Computed values

We ran optB88-vdW on a sheet of SnSSe in Cm (2 layers) (remark: doubtful) and found that its ionization potential (IP) is 6.27 eV.

We ran HSE06@PBE on a two-dimensional structure of Mo1 S1 Te1 in P-3m1, #164 (N = 2 layers) and found that its ionization potential (IP) is 6.04 eV.

When a sheet of SnPt2S6 in P-31m (1 layer) is calculated with rVV10, the ionization potential (IP) is 6.53 eV.

We ran DFT (PBEsol) on Ba2 C1 Li2 S1(11-20) surface in P-6m2, #187 (thickness t = 8.3 Å) and found that its ionization potential (IP) is 2.31 eV.

We ran r2SCAN meta-GGA on a sheet of Al3GaN4 and found that its ionization potential (IP) is 5.54 eV.

We ran HSE06 hybrid DFT on Nb1 O5 V1(010) surface in Cm, #8 (thickness t = 7.4 Å) and found that its ionization potential (IP) is 8.09 eV.

We ran r2SCAN meta-GGA on a sheet of Mo2TeSSe2 and found that its ionization potential (IP) is 5.41 eV.

When Be1 Mg1 O2(11-20) surface in P3m1, #156 (thickness t = 7.5 Å) is calculated with DFT-LDA, the ionization potential (IP) is 5.64 eV.

When α-WO3(100) surface in P4/ncc, #130 (thickness t = 13.2 Å) is calculated with DFT-LDA, the ionization potential (IP) is 8.68 eV.

We ran PBE0@PBE on Ge1 Si1(010) surface in Ama2, #40 (22.2 Å slab, dangling bonds saturated with H) and found that its ionization potential (IP) is 5.18 eV.

We ran r²SCAN+D3(BJ) on a sheet of alpha-PtO2 in P-3m1 (4 layers) and found that its ionization potential (IP) is 7.25 eV.

When a two-dimensional structure of bulk Janus 3R-MoSSe (1 layer thick) is calculated with HSE06 hybrid DFT (remark: doubtful), the ionization potential (IP) is 5.70 eV.